[MACE-MPA-0+D3(BJ) (machine-learned potential)] CaPbZrTiO₆ [Pm], +2% biaxial strain in the (010) plane: energy relative to the unstrained cell = 4.124 meV/atom, mean in-plane stress, positive in tension = 2.280 GPa
[r²SCAN+rVV10] 2H-WTe2 [P63/mmc]: volume = 25.8 Å³ per atom
[Stillinger-Weber (force field)] ordered Cd₀.₅Hg₀.₅S [R3m]: volume = 25.0 Å³ per atom
[PBEsol] LaFe4P12 [Im-3], -1% biaxial strain in the (001) plane: density = 5.333 g/cm³, mean distance to the nearest neighbour = 2.253 Å, shortest distance from Fe to its first shell of neighbours = 2.205 Å, longest distance from Fe to its first shell of neighbours = 2.222 Å, strain normal to the (001) plane = 0.467 %; vs lab value: unstrained LaFe4P12 (Im-3): density 5.08 g/cm³ (X-ray density, X-ray diffraction)
[HSE06@PBE] alpha-Ga₂O₃ [R-3c], at 1.5 GPa: calculated band gap = 4.13 eV; vs lab value: Ga2O3 (α, corundum, R-3c) at ambient pressure: band gap 5.1 eV
[PBE0@PBE] Bi₂S₃, ultrathin sheet: calculated smallest direct gap = 2.670 eV
[r²SCAN+rVV10] Pt₆GaAs [P4/mmm]: density of states within about 0.2 eV of the Fermi level = 0.653 states/eV per atom
[PET-OMat-S (machine-learned potential)] CoNiCuAl₃ [P4mm] (remark: without LO-TO splitting): highest zone-center phonon = 353 cm⁻¹
[LDA] TaWTe4 [P-6m2], -1% biaxial strain in the (0001) plane: volume = 24.2 Å³ per atom
[PBE0] zinc-blende GaP [F-43m], on the lattice of AlP: calculated band gap = 3.02 eV; vs lab value: unstrained GaP (cubic, F-43m): band gap 2.26 eV (300 K)
[GFN1-xTB (tight binding)] PbSi9 [R3m], at 4 GPa: volume = 22.5 Å³ per atom
[PET-OMAD-S (machine-learned potential)] ordered Cd₀.₅Zn₀.₅Te [P3m1]: elastic constant C44 = 15.23 GPa, Poisson's ratio (Hill average) = 0.323, longitudinal speed of sound in a polycrystal = 3.377 km/s, transverse speed of sound in a polycrystal = 1.728 km/s, elastic Debye temperature = 183.3 K
[GW (G0W0@PBEsol)] cubic CsO₄Cl, +2.4% biaxial strain in the (001) plane: calculated band gap = 8.55 eV
[LDA] Ba₂BiNbO₆ [P4/mmm], at 2 GPa: density of states within about 0.2 eV of the Fermi level = 0.120 states/eV per atom
[PBE] Mn₃Ru₃In₂C₂ [P-4m2]: density of states within about 0.2 eV of the Fermi level = 0.691 states/eV per atom, spin polarisation near the Fermi level = -23.03 %, largest spin moment on one atom = 2.394 μB
[PBEsol] SnTe, ultrathin sheet: ionization energy = 3.94 eV